DFT results

compound & space group & method & result \\
\hline
SrNiGe2 & No. 166 & r2SCAN meta-GGA & V/N 20 A^3/atom \\
Ba2LaInSe5 & No. 36 & r2SCAN+rVV10 & hydrostatic pressure coefficient of the energy gap -15.1 meV/GPa; calculated hydrostatic deformation potential of the gap (dE_g/dlnV) 0.56 eV; calculated direct band gap deformation potential ∂Eg,dir/∂ln V 0.56 eV; inverse volume compressibility 37.0 GPa \\
Rb3LiCe2S6 & C2/m & HSE06 hybrid DFT & calculated band-gap energy 2.5 eV \\
Cs3Ge2Br4Cl3 & No. 44 & r2SCAN+rVV10 shifted to the HSE06 gap & calculated absorption threshold measured from the band-gap energy 0.00 eV; absorption threshold for vertical transitions at α = 10 μm⁻¹ 2.57 eV; 589 nm absorption coefficient due to k-conserving transitions 6.1 per μm; photovoltaic efficiency limit of a 0.5 μm film from direct optical transitions 28.0 % \\
SrP3 & No. 12 & r2SCAN meta-GGA & mean Sr Bader volume 19.2 Å3; mean P Bader volume 23.5 Å3 \\
CoPd2Pt5 & No. 139 & r2SCAN meta-GGA & Vzz at the Co nucleus -1.97 ×10²¹ V/m²; asymmetry parameter of the electric field gradient at Co 0.13; magnitude of e²qQ/h at the Co site 20.1 MHz; highest zero-field quadrupole resonance frequency of the Co nuclei 4.29 MHz \\
NiAlGe & No. 129 & r2SCAN meta-GGA & free-carrier plasma frequency 5.23 eV; vF,rms 6.79 ×10⁵ m/s; λ × ρ0 12.4 ×10⁻¹⁶ Ω m²; smallest intraband plasma frequency 4.04 eV; largest principal plasma frequency 5.73 eV; resistivity–mean free path product along the best axis 10.6 ×10⁻¹⁶ Ω m² \\
MgIBr & No. 12 & r2SCAN+rVV10 & elastic shear modulus 10.1 GPa; Young's modulus 25.8 GPa; lateral contraction ratio ν 0.27; mass density 4.18 g cm⁻³; inverse volume compressibility 16.7 GPa; universal anisotropy 4.2 \\
BaLa2In3 & No. 123 & r2SCAN meta-GGA & ε′(633 nm) -5.0; imaginary part of the relative permittivity at 633 nm 22 \\
BaSbO2Cl & No. 63 & r2SCAN meta-GGA & occupation n_2p per O atom 5.1; O 2p-band center vs. VBM (occupied states) -3.00 eV; occupation n_3p per Cl atom 5.8; Cl 3p-band center vs. VBM (occupied states) -2.67 eV \\
NaLiPb2Br6 & No. 146 & r2SCAN+rVV10 & calculated direct band gap 3.77 eV; bandgap calculated with spin–orbit coupling (SOC) 2.66 eV \\
C9H16N2O3 & No. 2 & r2SCAN+rVV10 & CBM effective mass 4.60 m0 \\
LaRh3Bi & No. 74 & r2SCAN meta-GGA & lightness in the CIE L*a*b* color space 79; a* 1; b* (CIELAB color) 5; CIELAB chroma 5 \\
InBr2Cl & Cm & r2SCAN+rVV10 & occupation n_5s per In atom 0.9; In 5s-band center vs. VBM (occupied states) -5.55 eV; occupation n_5p per In atom 1.5; occupation n_4p per Br atom 5.3; Br 4p-band center vs. VBM (occupied states) -1.24 eV; occupation n_3p per Cl atom 5.4 \\
La2Au3Ga4Ge & No. 115 & r2SCAN meta-GGA & resistivity–mean free path product along the worst axis 33.9 ×10⁻¹⁶ Ω m² \\
SrIrAs & No. 109 & r2SCAN meta-GGA & lightness in the CIE L*a*b* color space 75; a* -4; b* (CIELAB color) 0.00; CIELAB chroma 4 \\